First-principles data

- free-standing (100) slab of antipolar orthorhombic (Pbca) ZrO2 with 6 cation layers, hkl in the 10.1 × 5.3 × 5.1 Å cell setting, O → 2 F substitution at a coverage of 1 per 27 Å² on each surface: r²SCAN+rVV10 (remark: not checked against measurements) interlayer spacing between cation layers 1 and 2 (numbered from the surface, averaged over both faces) 2.341 Å, interlayer spacing between cation layers 2 and 3 (numbered from the surface, averaged over both faces) 2.712 Å, interlayer spacing between cation layers 3 and 4 (numbered from the surface, averaged over both faces) 2.324 Å
- a free-standing (111) film of 5 cation layers cut from non-polar orthorhombic (Pbcn) HfO2, indexed on a 4.9 × 5.7 × 5.2 Å cell, at -3% biaxial strain, bare: r²SCAN+rVV10 (remark: not checked against measurements; the film left that phase as it relaxed, and what it became depends on the search) interlayer spacing between cation layers 1 and 2 (numbered from the surface, averaged over both faces) 2.888 Å, interlayer spacing between cation layers 2 and 3 (numbered from the surface, averaged over both faces) 2.933 Å